First-principles data

TaNb2CN2 in Amm2 was studied in AM05, where its calculated band gap E_g equals 0.0 eV.
KAlGe in P-6m2 was studied in r²SCAN (remark: doubtful), where its hole effective mass (harmonic mean over directions) equals 0.439 m_0.
Within GGA-PBEsol, Ga4AlPAs4 in R3m is found to have a lowest ω_opt(Γ) (< 0 if imaginary) of 44.97 cm-1.
LaPdGe2Si in I4mm was studied in GGA-PBEsol, where its ρλ perpendicular to the c-axis equals 14.62 10⁻¹⁶ Ω m², its ρλ along the c-axis equals 41.44 10⁻¹⁶ Ω m², its ν_VRH equals 0.306, its polycrystalline longitudinal sound velocity equals 4.819 km s⁻¹, its polycrystalline transverse sound velocity equals 2.548 km s⁻¹ and its θ_D from the mean sound velocity equals 317.3 K.
Cd7Se2Te5 in C2/m was studied in GGA-PBEsol, where its θ_D from the mean sound velocity equals 207.7 K.
Within AM05, NbP2 in C2/m (+3.6% uniaxial strain along [010]) is found to have a calculated band gap E_g of 0.0 eV.
AlB3N4 in Pm (-1.5% uniaxial strain along [001], other dimensions held) was studied in GFN1-xTB (tight binding), where its calculated band gap E_g equals 1.1 eV.
Fe5Ga in C2/m was studied in HSE, where its magnetic moment equals 2.3 μB/atom.
Within r²SCAN, Ti2TaAl3 in P2/m is found to have a density of states within about 0.2 eV of the Fermi energy of 0.609 states/eV per atom, a polarization-averaged intraband plasma energy of 4.797 eV and a directionally averaged resistivity–mean free path product of 10.58 10⁻¹⁶ Ω m².
Rb2MgZn2Se4 in C2/m was studied in GGA-PBEsol, where its heat of formation equals -1.0 eV atom⁻¹.
ZrSeTe in C2/m (-0.8% uniaxial strain along [100]) was studied in r²SCAN+rVV10, where its a-axis lattice constant equals 14.39 Å, its unit-cell edge length b equals 3.899 Å, its unit cell dimension c equals 6.730 Å, its density equals 5.796 g/cm³, its mean NN distance equals 2.755 Å and its d_min(Se–first shell) equals 2.678 Å.
Hf2Mo2C3N in Pmmm was studied in PET-OMat-S (machine-learned potential), where its bulk modulus equals 248 GPa.
InGa2AlSbAs3 in Amm2 was studied in HSE, where its heat of formation equals -0.4 eV atom⁻¹.
Within r²SCAN, TiPtRhZn in I-4m2 is found to have an ab-plane electron-phonon resistivity at room temperature of 38.18 micro-ohm cm, a phonon contribution to the c-axis resistivity at room temperature of 4.662 micro-ohm cm, a λ of 0.218 and an electron MFP at room temperature of 12.19 nm.
InRhPdZn in F-43m was studied in WC, where its heat of formation equals -0.5 eV atom⁻¹.
Within r²SCAN+rVV10, CuNi2Co3 in P4/mmm is found to have a heat of formation of 0.0 eV atom⁻¹.